DFT results

When the etch step (*Si)2(*SiF)SiF + F(g) → (*Si)(*SiF)SiF2 + *Si• (F• breaking the Si-Si back bond) on Si(100) 2×1 with both atoms of every dimer bearing one F (1.18 nm² supercell) is calculated with r2SCAN+rVV10 (remark: the path was followed in a higher electronic state), the zero-point vibrational energy correction to the reaction energy, separated reactants to product is 0.06 eV.